compound; symmetry; method; result
rhombohedral LaPd4GaAl2; R-3m; r2SCAN; "average Bader volume per La atom 22.8 Å³; average Bader volume per Pd atom 22.7 Å³; average Bader volume per Ga atom 11.4 Å³; average Bader volume per Al atom 8.7 Å³"
Y6Pd5Pt; Cmmm; r2SCAN; heat of formation -0.96 eV atom⁻¹
cubic Sr2FeAsO6; Fm-3m; r2SCAN+U; atomic volume 11.4 Å³/atom
Tl2Pt(CN)4; P21/c; r2SCAN; "6s-projected electron count per Tl site in the occupied bands 1.9; occupied Tl 6s band center relative to the valence band maximum -2.57 eV; 6p-projected electron count per Tl site in the occupied bands 0.6; occupied Tl 6p band center relative to the valence band maximum -3.08 eV; 5d-projected electron count per Pt site in the occupied bands 8.5; occupied Pt 5d band center relative to the valence band maximum -2.93 eV"
monoclinic Co4Ni4Ir; C2/m; r2SCAN; "magnitude of the spin contribution to the cobalt magnetic moment in the presence of SOC 2.01 Bohr magnetons; magnitude of the spin contribution to the nickel magnetic moment in the presence of SOC 0.75 Bohr magnetons; magnitude of the spin contribution to the iridium magnetic moment in the presence of SOC 0.74 Bohr magnetons; total spin magnetic moment with spin-orbit coupling 11.05 μB per formula unit"
orthorhombic Pd3PtAg4; Immm; r2SCAN; "real part of the dielectric constant at a wavelength of 633 nm -8.6; imaginary part of the dielectric constant at a wavelength of 633 nm 14"
monoclinic Y4AuTe2Se; P2/m; r2SCAN+rVV10; atomic volume 27.1 Å³/atom
monoclinic PbMgI4; C2/m; r2SCAN+rVV10; "conduction-band mass along the layers 0.32 m_e; density of states effective mass for electrons 1.3 m_e; effective density of states at the conduction band edge at 300 K 3.9e+19 per cm³; energy offset of the second conduction band from the first 0.57 eV; hole mass 0.79 m_e; hole effective mass parallel to the layers 0.66 m_e"
MnCu3; Pm-3m; r2SCAN; "magnitude of the Cu quadrupole coupling constant 5.96 MHz; Cu NQR frequency ν_NQR (highest line) 2.98 MHz"
MnSn2SbO8; Cmmm; r2SCAN+U; "pressure derivative of the band gap 20.8 meV/GPa; calculated volume deformation potential of the band gap aV -4.37 eV; calculated change in the smallest direct energy gap per unit volumetric strain -4.48 eV; d ln M/d ln V 0.22; K 210 GPa"
orthorhombic ScHf2Cu4Si4; Immm; r2SCAN; "3p-projected electron count per Si site in the occupied bands 3.3; silicon 3p band centre (filled states only, Fermi level at zero) -4.08 eV"
cubic In8IrO8; Fm-3m; r2SCAN; "wavelength of the reflectance dip 630 nm; reflectance at the local minimum of the reflection spectrum 15 %"